First-principles data

## cubic Cu$_{3}$TaSe$_{4}$(110) deposited on cubic CeO$_{2}$(110)
r2SCAN+rVV10 results
interface separation energy: 0.878 J/m²
closest atomic contact across the interface: 1.87 angstrom
interface dipole: 1.08 eV

## monolayer α-In2Se3 (octahedral In down) on Td-WTe2
r2SCAN+rVV10 with HSE06 band edges results
remark: this method failed a lab check: a barrier's change between two contacts, against spectra
n-type Schottky barrier height: -0.143 eV
p-type Schottky barrier height: 1.68 eV

## Pt(001) on ZrO2(101) (tetragonal zirconia structure)
r2SCAN+rVV10 results
remark: this method failed a lab check: a work of adhesion's change between two substrates
work of interfacial separation per unit area: 1.39 J/m²
work of adhesion (capped at twice the metal surface energy): 1.39 J/m²
Young–Dupré contact angle: 116 deg

## film of trigonal TiS$_{2}$(0001) on cubic Ge(100), fit 2
r2SCAN+rVV10 with HSE06 band edges results
VBO (TiS$_{2}$ − Ge): -0.137 eV
CBO (TiS$_{2}$ − Ge): -0.194 eV

## Pm-3m RuAl(100) on I4/mmm Ba2SnO4(001)
r2SCAN+rVV10 results
closest atomic contact across the interface: 2.19 angstrom
interface dipole: 3.09 eV

## P-6m2 TaN(10-10) on F-43m ScNiBi(100)
r2SCAN+rVV10 with HSE06 band edges results
remark: this method failed a lab check: a barrier's change between two metals on one substrate
n-type Schottky barrier height: 0.400 eV
p-type Schottky barrier height: -0.196 eV

## tetragonal ZrO$_{2}$(100) deposited on α-ZnAl$_{2}$S$_{4}$(110), fit 2
r2SCAN+rVV10 results
interface separation energy: 0.876 J/m²
closest atomic contact across the interface: 1.71 angstrom
interface dipole: -1.63 eV

## rhombohedral Ba$_{2}$PCl(10$\bar{1}$4) deposited on tetragonal SnO$_{2}$(100)
r2SCAN+rVV10 results
interface separation energy: 1.25 J/m²
closest atomic contact across the interface: 2.42 angstrom
interface dipole: -2.81 eV

## zirconium digermanide [Cmcm]
r2SCAN results
incompressibility: 117 GPa

## interface between Re(0001) and Ta-terminated Ta$_{2}$N(10$\bar{1}$1)
r2SCAN+rVV10 results
work of interfacial separation per unit area: 5.14 J/m²
work of adhesion (capped at twice the metal surface energy): 5.14 J/m²
Young–Dupré contact angle: 52.9 deg
metal–substrate distance: 1.74 angstrom

## interface between Mo(110) and PbWO$_{4}$(101)
r2SCAN+rVV10 results
metal–substrate distance: 2.02 angstrom

## cubic Yb(110) deposited on tetragonal HgCdTe$_{2}$(112) [zincblende (110)], fit 2
r2SCAN+rVV10 results
remark: this method failed a lab check: work of separation
interface separation energy: 2.16 J/m²

## Pna21 ZnSiN2(100) on Pna21 ZnGeN2(100)
r2SCAN+rVV10 with HSE06 band edges results
VBO (ZnSiN$_{2}$ − ZnGeN$_{2}$): -0.439 eV
CBO (ZnSiN$_{2}$ − ZnGeN$_{2}$): 1.18 eV

## δ-Ni$_{2}$Si(001) deposited on tetragonal Nb$_{3}$Si$_{2}$(111)
r2SCAN+rVV10 results
interface separation energy: 4.09 J/m²
closest atomic contact across the interface: 2.17 angstrom
work function of Ni$_{2}$Si minus that of Nb$_{3}$Si$_{2}$: 0.609 eV

## P-3m1 Ni2In3(10-10) on P63mc AlN(10-10)
r2SCAN+rVV10 with HSE06 band edges results
remark: this method failed a lab check: a barrier's change between two metals on one substrate
n-type Schottky barrier height: 3.08 eV
p-type Schottky barrier height: 2.56 eV

## Pnma LaGaO3(100) on F-43m CdTe(110)
r2SCAN+rVV10 with HSE06 band edges results
VBO (LaGaO$_{3}$ − CdTe): -2.42 eV
CBO (LaGaO$_{3}$ − CdTe): 1.79 eV

## ditantalum boride [I4/mcm]
r2SCAN results
work of adhesion to MgO(001) (r2SCAN): 1.14 J/m²

## 1L-HfS$_{2}$/1L-Bi$_{2}$Se$_{3}$
r2SCAN+rVV10 with HSE06 band edges results
remark: this method failed a lab check: barrier for holes
VBO (Bi$_{2}$Se$_{3}$ − HfS$_{2}$): 0.531 eV

## ML BiOI supported on TiN(100)
r2SCAN+rVV10 results
unrelaxed work of separation W$_{sep}$: 0.533 J/m²
interlayer spacing at the contact: 3.21 angstrom
contact work function: 2.84 eV
change in vacuum level upon adsorption of the 2D material: 1.14 eV

## I4/mmm Pt2Si(112) on P-4m2 InGaSb2(100) [zincblende (110)]
r2SCAN+rVV10 results
remark: this method failed a lab check: work of separation
interface separation energy: 1.61 J/m²

## α-Al(111) deposited on rhombohedral Ba$_{3}$W$_{2}$O$_{9}$(01$\bar{1}$2)
r2SCAN+rVV10 results
remark: this method failed a lab check: work of separation
interface separation energy: 0.636 J/m²

## Cmcm TiSi2(010) on R-3c AlF3(01-12)
r2SCAN+rVV10 results
closest atomic contact across the interface: 2.05 angstrom
interface dipole: -1.22 eV

## hexagonal Zr$_{3}$Al$_{3}$C$_{5}$(0001) deposited on orthorhombic GeSe(100)
r2SCAN+rVV10 results
closest atomic contact across the interface: 2.52 angstrom
interface dipole: -0.956 eV

## trigonal La$_{2}$O$_{3}$(01$\bar{1}$1) deposited on orthorhombic AlGaN$_{2}$(100) [wurtzite (11-20)]
r2SCAN+rVV10 results
interface separation energy: 2.16 J/m²
closest atomic contact across the interface: 1.82 angstrom
interface dipole: -1.78 eV